| Crystal | Space group | Case | Theory | r2SCAN four-phonon scattering fraction for heat-carrying modes at 300 K [%] | κ-weighted median phonon MFP (r2SCAN, BTE, 300 K) [nm] |
|---|---|---|---|---|---|
| Mn3FeS6 | P1 | temperature: 300 | DFT (r2SCAN) | 16.3 | 17.5 |